compound; space group; system; theory; result
In2AlP3; P-3m1; -2% biaxial strain in the (0001) plane; hybrid DFT (HSE06); computed energy gap 0.0 eV
Ag2CaTe2; P-3m1; -; DFT-PBEsol; volume 26 Å³ per atom
SnGe; P-3m1; -; DFT (r2SCAN); volume 29 Å³ per atom
CdKNaTe2; I-4m2; -; DFT (LDA); volume 30 Å³ per atom